Calculated properties

HSE06 run on GaN (gallium nitride), W interstitial defect (W_i), minimum-energy geometry along the jump path (remark: a rival form or path lies close; the supercell may bias an open shell's anisotropy; not checked against measurements) finished: lowest eigenvalue of the elastic dipole tensor in charge state +2, with the Fermi level at the VBM (positive for lattice expansion) = 21.1 eV, intermediate principal value of the force dipole tensor (elastic dipole, positive for dilation of the crystal) in the +2 charge state, E_F at the valence band top = 26.1 eV, most positive principal value of the elastic dipole tensor for charge state +2, Fermi level pinned at the VBM (positive for an expansive defect) = 38.4 eV
r2SCAN+rVV10 run on monoclinic (P21/c) ZrO2 with Nd on 12.5% of the cation sites and compensating vacancies on 3.12% of the O sites, stress-free, one quasi-random Zr28Nd4O62 cell (remark: not checked against measurements) finished: B_H = 171 GPa, Hill-averaged shear modulus = 81 GPa
r2SCAN+rVV10 run on Si(100)-(2×1), with one H on each dimer atom, etch step (*O)2(*SiH)SiH + F2(g) → (*O)2SiHF + *SiHF (F2 breaking the Si-Si dimer bond; O inserted in two of its back bonds), 1.18 nm² cell (remark: not checked against measurements) finished: ΔE_rxn (separated reactants → product) = -8.72 eV, best-site reaction energy, ΔE_r, with the separated reactants as the zero of energy = -8.77 eV
r2SCAN run on polar o-Hf0.5Zr0.5O2 with 6.25% of the cations replaced by Ce, (001) epitaxial film, biaxial strain of +1%, alloy modelled by one Hf15Zr15Ce2O64 SQS, spatially uniform switching via a tetragonal structure (remark: the same calculation in r2SCAN+rVV10 missed its lab check; the tetragonal structure is no minimum here, so the path may pass by others; real films switch at far lower fields) finished: intrinsic coercive field from max. dE/dP along the path, forward switching = 11.3 MV/cm, E_c (intrinsic, max. path slope, backward) = 11.2 MV/cm